Calculated properties

At the r2SCAN+rVV10 level, the ligand transfer F* + GaCl3 → Cl* + GaFCl2, which hands Cl to a top Ga atom (originally bonded to 3 F and 2 O) on fluorinated β-Ga2O3 (010) surface with an F coverage of 11.6 nm⁻² (1.37 nm² cell) (remark: the surface is metastable, as it has a lower form) shows a Cl-Ga distance at the transition state (a bond that the reaction forms) of 2.25 Å, a Ga-F distance at the transition state (a bond that the reaction forms) of 1.83 Å, a Ga-Cl distance at the transition state (a bond that the reaction breaks) of 2.93 Å, a F-Ga distance at the transition state (a bond that the reaction breaks) of 1.87 Å and a lower bound on the transition state's imaginary frequency of 116 cm-1.